DFT results

Co2AlSi2 (P-3m1), substitutional antimony on the cobalt site (SbCo), 1 out of 12 by DFT-LDA → density of states within about 0.4 eV of the Fermi energy 0.292 states/eV per atom
M'-GdTaO4 (010), slab thickness = 10.9 Å by HISS → total magnetic moment per atom 1.17 Bohr magnetons per atom
In2HgTe2 (P-1), substitutional lead on the indium site (PbIn) (next to 2 Hg and 4 Te), 1 out of 12 by DFT (PBEsol) → density of states within about 0.4 eV of the Fermi energy 0.354 states/eV per atom
InGaSSe, Pb substituting for Ga in a sheet, 1 in 9 by r2SCAN meta-GGA → total spin moment per cell 1 μ_B, largest single-site spin moment (m_max) 0.119 μ_B